Simulation summary

| Crystal | Space group | Functional | DD-r2SCANH minimum direct gap minus fundamental gap [eV] |
|---|---|---|---|
| rubidium cyanate | Ama2, orthorhombic | DD-r2SCANH with spin-orbit coupling | 0.00 |
| plumboselite (Pb3O2(SeO3)) | Cmc21 | DD-r2SCANH with spin-orbit coupling | 0.00 |
| Tl2CuScBr6 | Fm-3m | DD-r2SCANH with spin-orbit coupling | 0.00 |
| BiCdS2Br | C2/m, monoclinic | DD-r2SCANH with spin-orbit coupling | 0.01 |
| GaHfTaO6 | P312, trigonal | DD-r2SCANH with spin-orbit coupling | 0.28 |
| KLiBeF4 | P31c | DD-r2SCANH | 0.00 |
| germanium disulfide | P4_2/nmc, tetragonal | DD-r2SCANH with spin-orbit coupling | 0.16 |
| NaBeAsO4 | Pc, monoclinic | DD-r2SCANH with spin-orbit coupling | 0.15 |